the gas-phase electron-impact dissociative ionization Ag(OH) + e⁻ → OH⁺ + Ag + 2e⁻ was studied in B2GP-PLYP-D3(BJ)//ωB97X-D3(BJ) (remark: not checked against measurements), where its minimum energy thermochemically required for the reaction at 0 K equals 15.23 eV. Within HISS, V_O with 2 added H near the a-HfO2/a-InGa3Zn2O8 interface (distance from interface 1 into the amorphous HfO2: 0.2 Å) (remark: one site in one model; includes a wider rearrangement of the stack; a lower structure may be missing; the passivant doesn't stay bonded at the defect; not checked against measurements) is found to have a passivation energy gain relative to 2 free H atoms (positive = bound), for the Fermi level at EV in a-InGa3Zn2O8 of 12.17 eV, an energy required to remove 2 H as free atoms, with EF at the mid-gap of amorphous InGa3Zn2O8 of 8.36 eV and an energy required to remove 2 H as free atoms, with EF at the CBM of amorphous InGa3Zn2O8 of 4.55 eV. Li_In in cubic In2O3 (charge -1, spin 1/2, on the In site with 6 O at a mean 2.19 Å, about C1 symmetry, nucleus: In with 6 O at 2.13 to 2.26 Å, 2.26 Å from the atom with the most spin) was studied in r2SCAN on HSE06 geometries (remark: this charge is never the stable one), where its e²Qq/h of ¹¹⁵In equals 160 MHz and its N↑ − N↓ in the atom's Voronoi cell equals -0.006 electrons. Within r2SCAN-D4//ωB97X-D3(BJ), the gas-phase dissociation Ta(vinyl)F4 → Ta(vinyl)F3 + F (remark: not checked against measurements) is found to have a ΔE_diss(0 K) of 6.15 eV. the gas-phase abstraction Ru(chd)(CO)3 + Cl → Ru(cyclo[CH2CHCHCHCHCH])(CO)3 + HCl (chd: 1,3-cyclohexadiene) was studied in ωB97X-D3(BJ), where its partial atomic charge (Hirshfeld) on Ru in product 1 equals 0.27 e, its newly formed Cl–H bond distance in product 2 equals 1.28 Å, its Mayer bond order of the second product's new chlorine–hydrogen bond equals 0.99 and its Hirshfeld charge of the chlorine atom in the second product equals -0.13 e. Within ωB97X-D3(BJ), the gas-phase ligand exchange SnCl4 + AlH3 → SnHCl3 + AlH2Cl is found to have a molar reaction entropy ΔrS at T = 298 K and p = 1 bar of 26.0 J/(mol K) and a vibrational zero-point term in ΔrH of 4.8 kJ/mol. a wurtzite-phase Al0.67Sc0.33N (0001) layer between two grounded N-terminated TaN (111) contacts (8 cation planes in the film, cation-ordered with zigzag chains of the minority species, lattice mismatch taken up by straining the rock-salt TaN, sharp-interface monodomain model) was studied in PBEsol in Quantum ESPRESSO on r2SCAN+rVV10 geometries (remark: not checked against measurements; the electrode is strained by up to 5.4%; an electrode reconstructed), where its through-thickness electric field in the film (positive along P, negative against it) equals -0.4 MV/cm. the gas-phase dissociative ionization e⁻ + SnCl2(NHMe2) → SnCl2 + HNMe2⁺ + 2 e⁻ was studied in PBE0-D3(BJ)//ωB97X-D3(BJ) (remark: not checked against measurements), where its minimum energy thermochemically required for the reaction at 0 K equals 9.20 eV. The reaction GeH3SiH3(g) → GeH3* + SiH3* (dissociative adsorption) at two bonded surface atoms (bare Si and bare Si) on (110)-oriented Si with an otherwise H-saturated surface (slab area 1.25 nm² per cell) was studied in HSE06-D3(BJ)//r2SCAN+rVV10 with a CCSD(T) cluster correction (remark: not checked against measurements), where its binding energy of the reactant to the surface (negative if bound) equals -0.55 eV and its reaction energy ΔE (separated reactants → product) equals -2.69 eV. The 24 Ga atoms in low-density amorphous InGaZnO4 (4.75 g/cm³) (non-defective cell, melt-quench realization 8) was studied in r²SCAN (remark: not checked against measurements; a learned potential made the glass), where its σ of the initial-state Ga 1s CLS over atoms equals 0.22 eV, its min. Ga 1s ΔEB (initial state, vs. mean) equals -0.46 eV and its maximum ΔEB(Ga 1s) (initial-state, relative to the atoms' mean) equals 0.37 eV. Within ωB97M-V//r2SCAN+rVV10, HCl adsorbed on hydroxylated monoclinic HfO2(-111), with 2.3 terminal OH, 2.3 bridging OH and 2.3 H2O per nm² (coverage 0.76 per nm², intact) (remark: not checked against measurements; at best metastable, as a reacted form is lower in r2SCAN+rVV10) is found to have a binding energy to the surface (negative if bound) of -0.33 eV. the reaction Ni(CH2CHCH2)(Cp)* → Ni(CH2CHCH2)* + (Cp)* on Si-terminated NiSi2(111) was studied in rev-vdW-DF2 (remark: this method missed its lab check; DFT didn't follow the whole path), where its forward activation barrier from the adsorbed reactant equals 0.43 eV and its Ea,app (from the gas-phase reactant) equals -1.28 eV. Within ωB97M-V//ωB97X-D3(BJ), the gas-phase dissociative ionization e⁻ + PHMe → PH + CH3⁺ + 2 e⁻ (remark: not checked against measurements) is found to have a minimum energy thermochemically required for the reaction at 0 K of 12.66 eV. Within detailed balance with unit sticking on rev-vdW-DF2, Al(EtCp)Cl2 adsorbed on Al-terminated RuAl(100) (remark: this method missed its lab check on binding energies) is found to have a log10 k_des (s⁻¹) at 200 °C of -7.7, a log10 k_des (s⁻¹) at 300 °C of -3.0 and a log10 k_des (s⁻¹) at 400 °C of 0.2. Within transition-state theory on ωB97M-V//r2SCAN+rVV10, CF3COOH adsorbed on amorphous Al2O3 with 7.2×10¹⁴ OH/cm² (simulation cell cross-section 1.11 nm²) (remark: not checked against measurements; one patch of a glass that a learned potential made; the slab has a lower form) is found to have an Arrhenius Ea for molecular desorption at 250 °C of 1.25 eV, a log10 of the rate constant for non-dissociative desorption in s⁻¹ at 150 °C of 3.3, a log10 of the rate constant for non-dissociative desorption in s⁻¹ at 250 °C of 6.2, a log10 of the rate constant for non-dissociative desorption in s⁻¹ at 350 °C of 8.1 and a log10 of the rate constant for non-dissociative desorption in s⁻¹ at 450 °C of 9.5. Within ωB97M-V//ωB97X-D3(BJ), the gas-phase dissociation CuCp(OH) → Cu(OH) + Cp (remark: not checked against measurements; the double hybrid and the other functionals disagree) is found to have a ΔE_diss(0 K) of 2.06 eV.